Simulation summary

[hybrid DFT (HSE06)] MgTiIrPt(100) slab (I-4m2), film thickness 8.3 Å: theoretical E_g = 0.00 eV
[DFT-LDA] UPdGa(10-10) slab (P-62m), film thickness 17.6 Å: theoretical E_g = 0.00 eV
[hybrid DFT (HSE06)] Ta10Nb2Ru3 (Cm): theoretical E_g = 0.00 eV
[DFT-LDA] IrPt2, film, in (10-10) orientation,, approximately 12 Å thick, {211} in cubic notation, with palladium replacing the outermost platinum: theoretical E_g = 0.00 eV
[DFT (r2SCAN)] half-Heusler MgPdSb (F-43m), (110) surface, 19.9 Å film: theoretical E_g = 0.00 eV
[DFT (r2SCAN)] pyrite-type GeN2(110) slab, film thickness 9.9 Å: theoretical E_g = 0.00 eV
[rVV10] germanium disulfide (P21/c): theoretical E_g = 1.85 eV [expt.: GeS2 (amorphous): optical gap 3.15 eV]
[hybrid DFT (HSE06)] CsLiMgS2 (I-4m2), (100) surface, 4.2 Å film: theoretical E_g = 3.80 eV
[r²SCAN+SOC] LaPdP(11-20) slab (P63/mmc), film thickness 8.5 Å: theoretical E_g = 0.21 eV
[PBE0] MgZn5S2Se4 (Cm): theoretical E_g = 3.28 eV
[HISS] Pb3S2Se(100) slab (Immm), film thickness 8.4 Å: theoretical E_g = 2.08 eV
[hybrid DFT (HSE06)] VSnS3Se (Ima2): theoretical E_g = 0.00 eV
[MS-B86bl] Ag2CrO2(10-10) slab (P-3m1), film thickness 5.0 Å: theoretical E_g = 0.00 eV
[DFT (PBEsol)] Sr2BiF2, film, in (101) orientation,, thickness ≈ 8 Å, indices referred to the ordered cell, H substituted for the outermost F: theoretical E_g = 0.00 eV
[r²SCAN+D3(BJ)-ATM] Cd2HgZn2S5 (Cm): theoretical E_g = 1.39 eV
[hybrid DFT (HSE06)] YAu2In, film, in (110) orientation,, ca. 7 Å thick, outermost gold exchanged for copper: theoretical E_g = 0.00 eV